Calculated properties

When β-bismuth monoiodide is calculated with r2SCAN+D3(BJ), the d_min(Bi–any atom) is 3.029 Å.
When bismuth monoselenide (P21/c) is calculated with PBE+D3(BJ), the d_min(Bi–any atom) is 2.755 Å.
We ran DFT (PBE) on monoclinic Ba2BiTaO6 and found that its d_min(Bi–any atom) is 2.364 Å.